Simulation summary

## LaAlO3 (I4/mcm)
SevenNet-0 (machine-learned potential) results
formation energy per atom: -3.34 eV atom⁻¹
measured: LaAlO3 (perovskite, R-3c): formation enthalpy -1801.6 kJ/mol (298 K)

## zinc-blende HfC (F-43m)
PET-OMAD-S (machine-learned potential) results
formation energy per atom: -0.24 eV atom⁻¹
measured: HfC (Fm-3m): formation enthalpy -227 kJ/mol, or -1.176 eV/atom (298 K, combustion calorimetry)

## Hf2PbSi3N8 (Pm)
SevenNet-l3i5 (machine-learned potential) results
formation energy per atom: -0.75 eV atom⁻¹

## WZ InAs
MACE-MPA-0 (machine-learned potential) results
formation energy per atom: -0.26 eV atom⁻¹
measured: InAs (zincblende, F-43m): formation enthalpy -57.7 kJ/mol (300 K)

## WMoS2Se2 (Cm), 2D form, 1 layer
PBE+D3(BJ) results
formation energy per atom: -0.71 eV atom⁻¹

## Ga5P2As3 (R3m)
DFT-r2SCAN results
formation energy per atom: -0.48 eV atom⁻¹

## Ni2Cu3 (R-3m)
DFT-PBE results
formation energy per atom: 0.01 eV atom⁻¹

## Ta3NbN4 (C2)
BLYP results
remark: doubtful: it includes the strain energy of another functional's geometry
formation energy per atom: -1.01 eV atom⁻¹

## As2Se3 (P21/c), 2D form, 1 layer
DFT (LDA) results
remark: doubtful: it includes the strain energy of another functional's geometry
formation energy per atom: 0.03 eV atom⁻¹

## MgHf2O5 (Cmcm)
LAK results
remark: doubtful: it includes the strain energy of another functional's geometry
formation energy per atom: -3.70 eV atom⁻¹

## InGaPAs (R3m)
PW91 results
formation energy per atom: -0.27 eV atom⁻¹

## Li2GaAlO4 (C2/m)
PBEsol+D3(BJ) results
remark: doubtful: it includes the strain energy of another functional's geometry
formation energy per atom: -2.47 eV atom⁻¹